We ran PBEsol on a Co interstitial defect (Co$_\text{i}$) in Ba$_2$Pd$_9$Sb$_3$ (C2/c, monoclinic) and found that its binding energy (BE) of one additional Co atom is -1.61 eV, its V(host + one Co atom) − V(host) is 14.7 Å³ and its difference in total cell magnetic moment (with minus without one interstitial Co atom) is 1.48 μ_B.

Experiment gives CuAu (tetra-auricupride, P4/mmm) a density of 15.03 g/cm³. When CuAu (Imma) is calculated with revTPSS, the density ρ is 15.24 g/cm3 and the DOS at the Fermi level is 0.27 per eV per atom.

We ran r2SCANh on Sr2AuSb (Fm-3m) (elements: metals) and found that its lowest formation energy of an A$_B$ + B$_A$ antisite defect pair is 1.46 eV.

We ran r2SCAN+rVV10 on the (11$\bar{2}$0) face of hexagonal strontium monoaluminate (P6$_3$22, hexagonal) (remark: the crystal distorts in a learned potential) and found that its VBM depth below vacuum (semi-local functional) is 6.46 eV and its electron affinity χ from a semilocal functional is 2.47 eV.

When NbV$_3$O$_8$ (Cm, monoclinic) is calculated with HSE06, the maximum on-site magnetic moment is 1.44 μ_B, the magnetization is 0.00 T and the energy advantage of parallel spin alignment over the best alternative arrangement is -8 meV per magnetic atom.

When gadolinium bromide tungstate (GdWO$_4$Br) (P$\bar{1}$, triclinic) is calculated with HSE06, the calculated band gap is 3.67 eV.

We ran r2SCAN, harmonic on Ca$_2$Ti$_3$O$_8$ (C2/m, monoclinic) and found that its lowest optical phonon frequency ω$_{opt}$(Γ) in r2SCAN (< 0 if imaginary) is 83 cm^-1, its highest Γ-point phonon frequency without LO-TO splitting (r2SCAN) is 698 cm^-1, its minimum r2SCAN phonon frequency at cell-doubling zone-boundary points (negative if imaginary) is 66 cm^-1, its largest imaginary phonon frequency (r2SCAN, given as negative, 0 if none) is 0 cm^-1, its highest frequency in the r²SCAN phonon dispersion is 756 cm^-1 and its average phonon frequency ⟨ω⟩ calculated with r2SCAN is 371 cm^-1.

When LiMgPdSn (F$\bar{4}$3m, cubic) is calculated with r2SCAN, the formation enthalpy is -0.60 eV/atom.

When Sc$_4$AuS$_2$ (Cmcm, orthorhombic) is calculated with r2SCAN, the bulk modulus is 97 GPa.

We ran HSE06 on Mg$_2$HgCdSe$_4$ (I$\bar{4}$, tetragonal) and found that its calculated lowest direct bandgap is 2.09 eV and its bandgap calculated with spin–orbit coupling (SOC) is 1.97 eV.

We ran the study of a defect (r2SCAN+rVV10, against HSE06's band edges) on a Na interstitial defect (Na$_\text{i}$) in In$_3$AlAs$_4$ (P$\bar{4}$3m, cubic) and found that its defect formation energy E$_f$ (E$_F$ at midgap, most favorable chemical potentials) is 0.35 eV and its interstitial formation energy at mid-gap (elemental reference) is -0.35 eV.

We ran r2SCAN on the (111) face of Be$_2$Sn$_2$As$_3$P (C2, monoclinic) (remark: may be polar) and found that its γ$_{surf}$ is 0.90 J/m^2.